crystal & space group & case & functional & remark & result \\
\hline
wurtzite AlN & P63mc & Ru on Al's site & DD-RSH-CAM & - & nearest-neighbour Ru–N distance, charge state +3 1.84 Å; Ru dopant offset from the lattice site at q = +3 0.05 Å; nearest-neighbour Ru–N distance, charge state +2 1.85 Å; Ru dopant offset from the lattice site at q = +2 0.11 Å; nearest-neighbour Ru–N distance, charge state +1 1.93 Å; Ru dopant offset from the lattice site at q = +1 0.13 Å \\
bare (110) face of molybdenum & - & triisobutylaluminium adsorbed, lateral cell area 1.54 nm², under 10 Pa of gas & transition-state theory on optB88-vdW//r2SCAN+rVV10 & not checked against measurements & log10 of the fractional coverage of physisorbed or chemisorbed intact molecules in equilibrium with the gas at 250 °C, not counting reactions 0.0 \\
gas-phase ion-pair formation e⁻ + SiH3(OtBu) → SiH3⁻ + OtBu⁺ (rearranged) + e⁻ & - & - & r2SCAN-D4//ωB97X-D3(BJ) & not checked against measurements & thermochemical threshold at 0 K 9.06 eV \\
IrAl & Pm-3m & freestanding 4.02 nm thick membrane with (110) surface orientation, made, at 300 K, for charge transport in the [1-10] direction in a slab of 19 atomic planes & PBEsol on rescaled r2SCAN geometries & not checked against measurements & Sharvin conductance per width GSh/W at a Fermi-level offset of -0.2 eV 13.6 G₀/nm; Sharvin conductance per width GSh/W at a Fermi-level offset of -0.1 eV 14.0 G₀/nm; Sharvin conductance per width GSh/W at a Fermi-level offset of +0.1 eV 14.8 G₀/nm; Sharvin conductance per width GSh/W at a Fermi-level offset of +0.2 eV 17.7 G₀/nm \\